Simulation summary

Within TASK, interstitial H near the interface of Si3N4 on GaN(1-100) (5.8 Å into the GaN from interface 2, bonded to 1 Ga + 1 N at charge +1, bonded to 3 Ga at charge -1) (remark: one site in one model; a metastable level in HSE06; the H stays a proton, with its electrons on the stack's own atoms; the same calculation in HSE06 missed its lab check) is found to have a transition level above valence band of GaN (0/-1) of 1.42 eV.
Within r²SCAN on HSE06 geometries, a pair made of substitutional hafnium on the aluminum site and substitutional magnesium on the aluminum site (Hf_Al–Mg_Al) in alpha-Al2O3 [#167] (charge +1, spin 1/2, about C1 symmetry, nucleus: Mg with 6 O at 1.89 to 2.36 Å, part of the defect, 2.36 Å from the atom with the most spin) (remark: the isotropic part lacks core polarization) is found to have an isotropic ²⁵Mg hyperfine coupling a of 1.72 MHz and an axial ²⁵Mg hyperfine coupling b (A∥ = a + 2b) of -0.34 MHz.
As on La's site in rhombohedral LaAlO3 [R-3c] was studied in DD-RSH-CAM, where its distance from the As atom to its nearest neighbour, O (charge -2) equals 1.94 Å and its displacement of the As atom from the lattice site (charge -2) equals 0.72 Å.
The reaction O-Si(OMe)3* + H2O → O-Si(OH)(OMe)2* + MeOH (co-reactant's ligand exchange; following O-H* + Si(OMe)4 → O-Si(OMe)3* + MeOH; the grafted Si is bonded to one O of the surface) on amorphous SiO2 with a surface OH concentration of 4.1 per nm² (surface cell area 1.45 nm²) was studied in transition-state theory on r²SCAN+rVV10 (remark: this method missed its lab check on barriers; a higher saddle may lie on the way; one patch of a glass that a learned potential made), where its log10 of the rate of crossing the barrier in s⁻¹ (from the gas at 1 Torr, per free site, 100 °C) equals -5.0, its log10 of the rate of crossing the barrier in s⁻¹ (from the gas at 1 Torr, per free site, 200 °C) equals -3.8, its log10 of the rate of crossing the barrier in s⁻¹ (from the gas at 1 Torr, per free site, 300 °C) equals -3.0, its log10 of the rate of crossing the barrier in s⁻¹ (from the gas at 1 Torr, per free site, 400 °C) equals -2.4, its log10 of the rate constant of crossing the barrier in s⁻¹ (from the adsorbed state, 100 °C) equals -1.0 and its log10 of the rate constant of crossing the barrier in s⁻¹ (from the adsorbed state, 200 °C) equals 1.5.
an Ru atom dissolved interstitially in amorphous Y2O3 (total cell charge 0, mean over cells of the lowest-energy site) was studied in r²SCAN+rVV10 on r²SCAN geometries (remark: not checked against measurements; a learned potential made the glass; the glass settled further in some cells), where its solution energy (against bulk Ru) equals 3.05 eV and its solution energy (against a free Ru atom) equals -3.62 eV.
a substrate-free HfO2 film 5 cation layers thick, cut parallel to the (211) plane of the antipolar Pbca crystal (reference cell for hkl: 10.0 × 5.2 × 5.0 Å, adsorbate loading per face: 3 HF per 89 Å²) was studied in r²SCAN+rVV10 (remark: not checked against measurements), where its change from the bulk in the spacing between cation layers 1 and 2 (counted from the surface, mean of both faces) equals 0.4 % and its change from the bulk in the spacing between cation layers 2 and 3 (counted from the surface, mean of both faces) equals 0.1 %.
Within r2SCAN, a free-standing 1.24 nm thick (111) film of NiSi2 [Fm-3m] (12 atomic layers, both faces Si-terminated and cut 0.78 Å above the next Ni layer, with 8 N atoms/nm² adsorbed in an ordered layer on the top face, 300 K, current along [10-1], by projection on atomic spheres) (remark: the adsorbed layer is unstable against desorbing as molecules) is found to have a share of the ballistic conductance (on the adsorbed N) of 11.7 %, a share of the ballistic conductance (layer 1 from the top, Si) of 4.5 %, a share of the ballistic conductance (layer 2 from the top, Ni) of 16.1 %, a share of the ballistic conductance (layer 3 from the top, Si) of 3.9 %, a share of the ballistic conductance (layer 4 from the top, Si) of 3.2 % and a share of the ballistic conductance (layer 5 from the top, Ni) of 10.4 %.
Within rev-vdW-DF2 on r²SCAN+rVV10 geometries, the reaction Si-O + HBr → Si-Br + H-O of one molecule with one Si-O bond in a-HfSiO4 (attack at Si 4-fold coordinated by O, leaving O 2-fold coordinated by Si with a 130° bond angle, one 1.6 Å bond chosen for low TS and product energies) (remark: the same calculation in r2SCAN+rVV10 missed its lab check on reaction energies; a learned potential made the glass; the search is unsure in glasses with a metal; the attacked bond doesn't fully break) is found to have a reaction energy (from the free gas and the empty glass, negative if favourable) of -0.31 eV.